Calculated properties

ωB97X-D3(BJ) gives the gas-phase protolysis InCp + HCl → InCl + CpH a Δ‡S at 298 K and 1 bar (singlet PES, referenced to separated reactants) of -125.9 J/(mol K) and a zero-point vibrational energy contribution to the enthalpy of activation from separated reactants along the singlet path of -2.5 kJ mol⁻¹.

ωB97X-D3(BJ) predicts that the gas-phase ligand exchange MoO2(acac)2 + SiH(CH3)3 → MoH(O)2(acac) + Si(CH3)3(OC(CH3)(CHC(CH3)(O))) (acac: acetylacetonate) has a Δ‡S at 298 K and 1 bar (singlet PES, referenced to separated reactants) of -184.0 J/(mol K) and a zero-point vibrational energy contribution to the enthalpy of activation from separated reactants along the singlet path of 2.7 kJ mol⁻¹.

ωB97X-D3(BJ) predicts that the gas-phase ligand exchange TaH3Cp2 + AlCl3 → TaH2Cp2Cl + AlHCl2 has a Δ‡S at 298 K and 1 bar (singlet PES, referenced to separated reactants) of -175.7 J/(mol K) and a zero-point vibrational energy contribution to the enthalpy of activation from separated reactants along the singlet path of 5.3 kJ mol⁻¹.

ωB97X-D3(BJ) gives the oxidative addition step from Ru(dmbd)(CO)2 and HF to RuH(dmbd)F(CO)2 (gas phase) (dmbd: 2,3-dimethylbutadiene) a Δ‡S at 298 K and 1 bar (singlet PES, referenced to separated reactants) of -145.4 J/(mol K) and a zero-point vibrational energy contribution to the enthalpy of activation from separated reactants along the singlet path of -2.0 kJ mol⁻¹.

ωB97X-D3(BJ) gives the gas-phase protolysis Sc(Me-amd)3 + CH3OH → Sc(Me-amd)2(CH3O) + HMe-amd (HMe-amd: N,N'-dimethylacetamidine, Me-amd: N,N'-dimethylacetamidinate) a Δ‡S at 298 K and 1 bar (singlet PES, referenced to separated reactants) of -200.6 J/(mol K) and a zero-point vibrational energy contribution to the enthalpy of activation from separated reactants along the singlet path of 5.0 kJ mol⁻¹.

ωB97X-D3(BJ) gives the gas-phase protonolysis Si(CH3)3(N(CH3)2) + CH3SH → Si(CH3)3(SCH3) + HN(CH3)2 a Δ‡S at 298 K and 1 bar (singlet PES, referenced to separated reactants) of -189.3 J/(mol K) and a zero-point vibrational energy contribution to the enthalpy of activation from separated reactants along the singlet path of 17.0 kJ mol⁻¹.

ωB97X-D3(BJ) gives the gas-phase protolysis SiI(CH3)2(N(CH3)2) + HI → SiI2(CH3)(N(CH3)2) + CH4 a Δ‡S at 298 K and 1 bar (singlet PES, referenced to separated reactants) of -151.5 J/(mol K) and a zero-point vibrational energy contribution to the enthalpy of activation from separated reactants along the singlet path of 10.0 kJ mol⁻¹.

ωB97X-D3(BJ) predicts that the gas-phase abstraction WOF4 + SiCl3 → WOF3 + SiCl3F has a ΔS‡ (298 K, 1 bar, doublet path, vs. separated reactants) of -164.3 J/(mol K) and a ZPE correction to the doublet barrier height measured from the isolated reactants of -0.1 kJ mol⁻¹.

ωB97X-D3(BJ) predicts that the gas-phase protolysis Rh(C2H4)2Cp + CH3CH2OH → Rh(CH3CH2O)(C2H4)2 + CpH has a Δ‡S at 298 K and 1 bar (singlet PES, referenced to separated reactants) of -188.8 J/(mol K) and a zero-point vibrational energy contribution to the enthalpy of activation from separated reactants along the singlet path of -6.2 kJ mol⁻¹.

ωB97X-D3(BJ) gives the gas-phase ligand exchange Si(CH3)3(N(CH3)2) + GeH4 → SiH(CH3)3 + GeH3N(CH3)2 a Δ‡S at 298 K and 1 bar (singlet PES, referenced to separated reactants) of -179.1 J/(mol K) and a zero-point vibrational energy contribution to the enthalpy of activation from separated reactants along the singlet path of 11.0 kJ mol⁻¹.

ωB97X-D3(BJ) predicts that the gas-phase insertion Si(CH3)4 + SiF2 → CH3Si(CH3)2SiF2CH3 has a Δ‡S at 298 K and 1 bar (singlet PES, referenced to separated reactants) of -167.7 J/(mol K) and a zero-point vibrational energy contribution to the enthalpy of activation from separated reactants along the singlet path of 5.7 kJ mol⁻¹.

ωB97X-D3(BJ) predicts that the gas-phase abstraction pathway from AlF3 + GeH3 to AlF2 + GeH3F has a ΔS‡ (298 K, 1 bar, doublet path, vs. separated reactants) of -139.2 J/(mol K) and a ZPE correction to the doublet barrier height measured from the isolated reactants of 8.3 kJ mol⁻¹.